Calculated properties

Lu₃Hf₄Nb₃O₂₀ in #15
functional: r2SCANh
calculated least direct gap: 5.15 eV
density: 8.86 g/cm³
energy above competing phases: 26 meV/atom

CaHo₂ZrN₄ in #42
functional: HSE06
remark: 4f levels left out
calculated least direct gap: 1.80 eV